Computed values

formula	symmetry	system	method	E_vac − EF [eV]
WTi	Cmme, no. 67	(010) facet, 6.8 Å film	TASK	4.38